orthorhombic intermetallic MoTaNbAl₉ (space group Fmm2)
functional: r2SCAN+SOC
average volume per atom: 15 A^3/atom

orthorhombic SrCd₂GeSi (space group Fmm2)
functional: SOGGA
DOS within ~0.4 eV of EF: 0.354 states/eV per atom